Computed values

1. Cr3AgSe8 (C2/m), spins alternating (010) planes: HSEsol net moment 0.00 μB per atom
2. MnRu4Pb3 (I4/mmm, No. 139), under biaxial strain of +1.6% in the (001) plane: HISS net moment 0.00 μB per atom
3. Sr2Cr3As2O2 (I4/mmm), spins ferromagnetic: WC net moment 0.86 μB per atom
4. MnNi2As (P4/mmm, No. 123): AM05+SOC net moment 0.00 μB per atom